1. trigonal HgAs2O6 (P-31m): GW (G0W0 from PBE) computed band gap 1.89 eV
2. Zn2STe (R3m), (11-20) surface, 4.0 Å film: HSE06@PBE electron affinity 2.76 eV
3. trigonal Li2Sr2Mg2O5 (P-3m1), point defect v_Sr (q = 0), 33-site supercell: DFT (PBE) mean outward shift of the defect site's first shell of neighbours 0.158 Å, largest shift of a host atom 0.190 Å
4. orthorhombic ScTaB2 (100) (Pmn21), 6.3 Å thin film: DFT (PBE) density of states within about 0.2 eV of the Fermi level 0.409 states/eV per atom